GGA-PBEsol predicts that Fr2Li3I4Br (C2/m, No. 12) has an E_f of -1.54 eV atom⁻¹.